{"compound": "tetragonal NiO", "space_group": "I4/mmm, #139", "method": "r2SCAN meta-GGA", "remark": "not the ground state", "net spin moment [μ_B/atom]": 1.00}
{"compound": "Fe3MnPtNi7", "space_group": "Pmmm", "method": "DFT (PBEsol)", "net spin moment [μ_B/atom]": 1.38}
{"compound": "tetragonal Np2Rh2Sn", "space_group": "P4/mbm, #127", "method": "rVV10", "net spin moment [μ_B/atom]": 1.32}
{"compound": "monoclinic MnO3Sr2", "space_group": "C2/c, #15", "system": "(001) in-plane biaxial strain of +1%", "method": "r2SCAN meta-GGA", "remark": "not the ground state", "net spin moment [μ_B/atom]": 0.83}
{"compound": "orthorhombic MnPt2", "space_group": "Pnma, #62", "method": "BEEF-vdW", "net spin moment [μ_B/atom]": 0.00}
{"compound": "β-BiFeO3", "space_group": "Pnma", "lab value": "BiFeO3 (perovskite): saturation moment per atom 0.01 μB (in a saturating field, 5 K, weak ferromagnetism of canted antiferromagnet, epitaxial film, SQUID magnetometry)", "method": "mBEEF", "remark": "not the ground state", "net spin moment [μ_B/atom]": 1.00}
{"compound": "trigonal CrF6Rh", "space_group": "P-31c, #163", "method": "HSE06 hybrid DFT", "net spin moment [μ_B/atom]": 0.38}
{"compound": "tetragonal Au4Mg3Mn", "space_group": "I4/mmm, #139", "system": "(001) in-plane biaxial strain of +0.75%", "method": "MS-PBEl", "net spin moment [μ_B/atom]": 0.54}